Computed values

With r2SCAN+D4, we obtain for CH3F2NOS (P-1) ((100) plane strained biaxially by +2%, remaining dimensions unchanged) an energy relative to the unstrained structure of 0.550 meV/atom and an average in-plane normal stress (+ tensile, − compressive) of 0.364 GPa.
Calculations on S1 Te5 Zr4 (C2/m) ((010) biaxial strain, ε = -1.5%) with DFT-r2SCAN yield an energy relative to the unstrained structure of 4.856 meV/atom and an average in-plane normal stress (+ tensile, − compressive) of -1.904 GPa.
Calculations on Al2 Ru1 (I4/mmm) (uniaxial strain ε = -0.5% along [001]) with SG4 yield an energy relative to the unstrained structure of 0.260 meV/atom and a uniaxial tensile stress (negative in compression) of -1.164 GPa.
Calculations on Fe2P2O7 (iron(II) pyrophosphate) (C2/m) (uniaxial strain ε = +0.5% along [010]) with MACE-MPA-0 (machine-learned potential) (remark: doubtful: it relaxed to a cell whose proportions differ from the given one's by over 8%) yield an energy relative to the unstrained structure of 0.084 meV/atom and a uniaxial tensile stress (negative in compression) of 0.489 GPa.
Calculations on Co5 Ir2 Pt3 (P3m1) ((0001) biaxial strain, ε = +2.25%) with DFT-PBEsol (remark: doubtful) yield an energy relative to the unstrained structure of 19.43 meV/atom.
Calculations on B1 Ga1 In2 N1 P3 (P1) ((010) biaxial strain, ε = -1%) with SevenNet-0+D3(BJ) (machine-learned potential) yield an energy relative to the unstrained structure of 1.246 meV/atom and an average in-plane normal stress (+ tensile, − compressive) of -1.135 GPa.
Calculations on SrZrO3 (strontium zirconium oxide) (Cmcm) (strained +5.4% in shear between [100] and [001]) with PET-OMAD-S (machine-learned potential) yield an energy relative to the unstrained structure of 9.971 meV/atom and a σ_shear of 4.322 GPa.
Calculations on Mg1 Na4 Se6 Si2 (C2) (uniaxial strain ε = -1% along [100]) with DFT-r2SCAN yield an energy relative to the unstrained structure of 0.514 meV/atom and a uniaxial tensile stress (negative in compression) of -0.646 GPa.
Calculations on Sc1 Se3 Si1 (R-3) ((0001) plane strained biaxially by +4.5%, remaining dimensions unchanged) with rev-vdW-DF2 yield an energy relative to the unstrained structure of 33.90 meV/atom and an average in-plane normal stress (+ tensile, − compressive) of 4.688 GPa.
Calculations on orthorhombic MnAl6 (-2.4% strain along the [010] axis, no transverse cell relaxation) with PET-OMat-S (machine-learned potential) yield an energy relative to the unstrained structure of 5.352 meV/atom and a uniaxial tensile stress (negative in compression) of -4.781 GPa.
With PET-OMAD-S (machine-learned potential), we obtain for Ga1 In2 N7 Sc4 (I4mm) (uniaxial strain ε = +1.6% along [001]) an energy relative to the unstrained structure of 2.005 meV/atom and a uniaxial tensile stress (negative in compression) of 3.483 GPa.
With EAM (force field), we obtain for Mo1 Pd4 W1 (P4/mmm) (strained +3% in shear between [001] and [110]) an energy relative to the unstrained structure of 2.261 meV/atom and a σ_shear of 1.527 GPa.
Calculations on GaAl2As3 (P3m1) (+3.6% biaxial strain in the (0001) plane, other dimensions held) with DFT-HSE06 (remark: doubtful: two programs disagree under PBEsol) yield an energy relative to the unstrained structure of 31.08 meV/atom.
With DFT-PBEsol, we obtain for Pb3 S4 Sn1 (C2/c) (-1.5% strain along the [001] axis, no transverse cell relaxation) an energy relative to the unstrained structure of 1.944 meV/atom and a uniaxial tensile stress (negative in compression) of -1.595 GPa.
Calculations on Co2Pd2Cu3 (Imm2) (+2% uniaxial strain along [100], other dimensions held) with MACE-MPA-0 (machine-learned potential) yield an energy relative to the unstrained structure of 3.565 meV/atom and a uniaxial tensile stress (negative in compression) of 4.337 GPa.
Calculations on Hg3 S2 Se2 Zn1 (P3m1) (+1% strain along the [1-100] axis, no transverse cell relaxation) with DFT-PBEsol yield an energy relative to the unstrained structure of 0.459 meV/atom and a uniaxial tensile stress (negative in compression) of 0.714 GPa.
Calculations on alpha-V2O5 (Pmmn) (+0.75% shear strain between [010] and [001]) with PET-OMAD-S (machine-learned potential) yield an energy relative to the unstrained structure of 0.077 meV/atom and a σ_shear of 0.227 GPa.
With PET-MAD-S 1.6 (machine-learned potential), we obtain for S1 Sn5 Te4 (Imm2) ((100) biaxial strain, ε = +1.5%) an energy relative to the unstrained structure of 2.486 meV/atom and an average in-plane normal stress (+ tensile, − compressive) of 0.795 GPa.
Calculations on C8 Si5 Ti3 (P3m1) ((11-20) plane strained biaxially by +2%, remaining dimensions unchanged) with DFT-r2SCAN yield an energy relative to the unstrained structure of 13.19 meV/atom and an average in-plane normal stress (+ tensile, − compressive) of 9.087 GPa.
With DFT-r2SCAN, we obtain for CoNiSi4 (Pmmn) (+3% biaxial strain in the (100) plane) (remark: doubtful) an energy relative to the unstrained structure of 21.93 meV/atom.
Calculations on Mo2 S1 Te3 (P3m1) ((0001) biaxial strain, ε = +3%) with DFT (LDA) yield an energy relative to the unstrained structure of 22.61 meV/atom and an average in-plane normal stress (+ tensile, − compressive) of 5.125 GPa.
Calculations on Al5 Hf1 Ni2 (I4/mmm) ((001) biaxial strain, ε = -4.5%) with CHGNet 0.3.0 (machine-learned potential) yield an energy relative to the unstrained structure of 17.67 meV/atom and an average in-plane normal stress (+ tensile, − compressive) of -5.347 GPa.
With DFT-r2SCAN, we obtain for Au1 H6 Li1 Rb2 (I4/mmm) (uniaxial strain ε = -1% along [100]) an energy relative to the unstrained structure of 0.214 meV/atom and a uniaxial tensile stress (negative in compression) of -0.311 GPa.
With vdW-DF2, we obtain for Fe4 Re1 V1 (F-43m) ((001) biaxial strain, ε = +2%) (remark: doubtful) an energy relative to the unstrained structure of 7.411 meV/atom and an average in-plane normal stress (+ tensile, − compressive) of 4.682 GPa.
With rev-vdW-DF2, we obtain for Ga2 S1 Sb2 Se5 (Cm) (uniaxial strain ε = -1.5% along [001]) an energy relative to the unstrained structure of 0.997 meV/atom and a uniaxial tensile stress (negative in compression) of -0.762 GPa.
With PET-OMat-S (machine-learned potential), we obtain for Co1 Cr1 Mn2 (Fm-3m) ((110) plane strained biaxially by +2.4%, remaining dimensions unchanged) an energy relative to the unstrained structure of 17.05 meV/atom and an average in-plane normal stress (+ tensile, − compressive) of 9.764 GPa.
Calculations on TiVO4 (I41md) (+2% uniaxial strain along [100]) with MACE-MPA-0 (machine-learned potential) yield an energy relative to the unstrained structure of 2.746 meV/atom and a uniaxial tensile stress (negative in compression) of 4.225 GPa.
Calculations on Co3 U1 (R-3m) ((0001) biaxial strain, ε = +3%) with CHGNet 0.3.0 (machine-learned potential) yield an energy relative to the unstrained structure of 14.18 meV/atom and an average in-plane normal stress (+ tensile, − compressive) of 5.205 GPa.
With PET-OMat-S (machine-learned potential), we obtain for Nb8 Ti1 (I4/mmm) ((100) biaxial strain, ε = -1.2%) an energy relative to the unstrained structure of 2.900 meV/atom and an average in-plane normal stress (+ tensile, − compressive) of -2.153 GPa.
With SevenNet-0 (machine-learned potential), we obtain for Pd3 Pt3 Y2 (Pmmm) ((001) biaxial strain, ε = +1%) an energy relative to the unstrained structure of 1.544 meV/atom and an average in-plane normal stress (+ tensile, − compressive) of 1.360 GPa.
With DFT-PBEsol, we obtain for Co1 Ir1 Si2 V2 (P-4m2) (uniaxial strain ε = -1% along [110]) an energy relative to the unstrained structure of 0.940 meV/atom and a uniaxial tensile stress (negative in compression) of -2.080 GPa.
Calculations on 2H-strontium nickelate ((11-20) biaxial strain, ε = +2.4%) with r2SCAN+SOC yield an energy relative to the unstrained structure of 10.21 meV/atom and an average in-plane normal stress (+ tensile, − compressive) of 5.516 GPa.